Calculated properties

A-type La2O3, Ge on the La site, charge 0, spin 1/2, about C3v symmetry, nucleus: La with 7 O at 2.35 to 2.67 Å, 3.48 Å from the atom with the most spin, mean of 3 alike; DFT-HSE06 (remark: this charge is never the stable one; the isotropic part lacks core polarization); isotropic part of the ¹³⁹La hyperfine tensor: 15.6 MHz; axial component T of the ¹³⁹La A-tensor (A∥ = a_iso + 2T): 0.67 MHz
HfZrO4 (Pc, monoclinic), La-La pair (La_Zr–La_Zr), polar orthorhombic phase, Hf and Zr in alternate (001) planes, charge -1, spin 1/2, about C1 symmetry, nucleus: La with 8 O at 2.23 to 2.97 Å, part of the defect, 5.79 Å from the atom with the most spin; r2SCAN on HSE06 geometries (remark: this charge is never the stable one; the isotropic part lacks core polarization); isotropic part of the ¹³⁹La hyperfine tensor: -0.65 MHz; axial component T of the ¹³⁹La A-tensor (A∥ = a_iso + 2T): 0.25 MHz